Computed values

brannerite-type ThTi2O6, (010) surface plane, 3.8 Å film by r2SCAN -> E_vac − E_VBM 7.25 eV
CdTe, (110) film, about 12 Å thick by r2SCAN -> E_vac − E_VBM 5.55 eV
ordered GaSe0.5S0.5 (space group P3m1, no. 156), ultrathin sheet, 4 layers by PBE+D3(BJ) (remark: doubtful) -> E_vac − E_VBM 5.86 eV
ordered Sc0.25In0.25Al0.5N (space group P3m1, no. 156), (11-20) surface plane, 6.6 Å film by PBEsol -> E_vac − E_VBM 4.89 eV
SnGeSi4 (space group Imm2, no. 44), (010) surface plane, 6.0 Å film, hydrogen-capped by LDA -> E_vac − E_VBM 4.20 eV
ferroelectric orthorhombic HfO2, (100) surface plane, 10.4 Å film by HSE06@PBE -> E_vac − E_VBM 8.41 eV
SiS2, (110) film, about 10 Å thick by PBE -> E_vac − E_VBM 6.75 eV
YScN2 (space group P4/mmm, no. 123), (110) surface plane, 7.1 Å film by r2SCAN+rVV10 -> E_vac − E_VBM 3.36 eV
WZ InP, (10-10) surface plane, 7.3 Å film by LDA -> E_vac − E_VBM 5.30 eV [observed: InP (phase not stated): ionisation energy = 5.69 eV (photothreshold)]
Cs2TiBrICl4 (space group I4mm, no. 107), (100) surface plane, 14.8 Å film by PBE -> E_vac − E_VBM 6.06 eV
HfGeO4 (space group Cmmm, no. 65), (100) surface plane, 6.5 Å film by PBE0@PBE -> E_vac − E_VBM 9.74 eV
Cs2SiF6 (space group Fm-3m, no. 225), (110) surface plane, 12.5 Å film by PBEsol -> E_vac − E_VBM 7.82 eV